Calculated properties

PBEsol+D3(BJ) predicts that neutral Mg on the Sn site (Mg_Sn) (site 1 of 2) in tetragonal Sn₄AgMg₅ [P4/mmm, tetragonal] (40-atom supercell, elemental reference states) (remark: doubtful: it includes the strain energy of another functional's geometry) has a formation energy of 0.31 eV.